1. hexagonal Ag$_{2}$V$_{3}$S$_{6}$Te [#189], uniaxial [1$\bar{1}$00] strain of +2.4%, laterally clamped: MS2 DOS within ~0.4 eV of E$_{F}$ 0.465 states/eV per atom
2. trigonal MgCdZn$_{2}$O$_{4}$ [#156], P3m1 ordering, 40% unlike pairs: PBEsol cell parameter a 3.316 Å, cell parameter along the c axis 10.82 Å, crystallographic density D$_{x}$ 5.343 g/cm³, nearest-neighbor distance averaged over all atoms 1.991 Å
3. orthorhombic antimony(III) selenide [#62]: BLYP+D3(BJ) (remark: doubtful: it includes the strain energy of another functional's geometry) heat of formation -0.28 eV atom⁻¹ [expt.: formation enthalpy = -30.5 kcal/mol (298 K, high-temperature calorimetry)]
4. orthorhombic WFe [#65], uniaxial [001] strain of +2%, laterally clamped: EAM (force field) ΔE vs. the undeformed cell 5.999 meV per atom, uniaxial tensile stress (negative in compression) 6.830 GPa
5. cubic Li$_{2}$NaAs [#225]: SCAN heat of formation -0.70 eV atom⁻¹
6. InAlPBi [Pmm2]: PET-MAD-S 1.6 (machine-learned potential) softest optical mode frequency at q = 0 (negative if unstable) 55.80 1/cm
7. tetragonal LiAlHf$_{2}$O$_{6}$ [#123]: r²SCAN m$_{e}$* 0.33 m_0
8. cubic LaAl$_{6}$ [#221]: r²SCAN mean atomic volume 31.3 Å³/atom
9. tetragonal hafnium titanate [#119], +1.5% (110) biaxial strain: GW (G0W0 from PBE) calculated lowest direct bandgap 4.264 eV
10. MgCu2-type SrAl2 [Fd-3m]: r²SCAN DOS within ~0.2 eV of E$_{F}$ 0.472 states/eV per atom
11. trigonal PbZnNCl [#156], -3% (0001) biaxial strain: rev-vdW-DF2 hole effective mass (harmonic mean over directions) 1.046 m_0, ΔE vs. the undeformed cell 13.76 meV per atom, average in-plane stress (tensile positive) -3.123 GPa
12. trigonal TiAsCl [#156], (0001) biaxial strain, ε$_{∥}$ = +3%, ε$_{⊥}$ = 0: optB88-vdW (remark: without LO-TO splitting) ω$_{max}$(Γ) 301 1/cm
13. trigonal SrZnSe$_{2}$ [#156], under 0.5 GPa: GLLB-SC m$_{e}$* 0.17 m_0
14. Cd3 S1 Se1 Te1 [P3m1]: Stillinger-Weber (force field) bulk modulus 50 GPa
15. BaPdO2 [P4/mmm]: PBE heat of formation -1.51 eV atom⁻¹
16. HfZrGe2O8 [C2/m]: PBE (remark: doubtful: it includes the strain energy of another functional's geometry) heat of formation -2.31 eV atom⁻¹